compound & symmetry & method & result \\
\hline
AgCdCuSe4Si & I-4 & r2SCAN meta-GGA & second-order elastic constant C16 -0.7 GPa \\
AuHf2Pt & P21/m & r2SCAN meta-GGA & second-order elastic constant C44 96.9 GPa; second-order elastic constant C55 35.7 GPa; second-order elastic constant C66 97.8 GPa; second-order elastic constant C15 44.6 GPa; second-order elastic constant C25 -0.8 GPa; second-order elastic constant C35 -21.4 GPa \\